DFT results

When an H atom (neighbours Ga at 1.56 Å (which has 3 O); nearest O at 2.76 and 2.77 Å) at an O vacancy holding two H (charge +2; as one H on metal and a hydroxyl; the missing O was bonded to 3 Ga; nearest metals Ga at 1.8 Å, Ga at 2.4 Å, Ga at 2.8 Å, Ga at 2.9 Å and Ga at 3.1 Å) in amorphous mixed oxide of indium, gallium and zinc in the atomic proportions 1:4:1 is calculated with LAK on r2SCAN geometries (remark: such values missed their lab check, which had only other elements; a learned potential made the glass), the C_Q(²H) is 0.079 MHz and the EFG tensor asymmetry is 0.06. When ruthenium aluminide (No. 221) (in biaxial tension in (110), equal strains in the plane, free along its normal) is calculated with r2SCAN (remark: run without spin, though a magnetic state lies lower at the highest stress), the volumetric strain under a biaxial strain of 0.8% is 1.0 %, the volumetric strain under a biaxial strain of 2% is 2.6 %, the volumetric strain under a biaxial strain of 4% is 5.2 % and the volumetric strain under a biaxial strain of 6% is 7.7 %.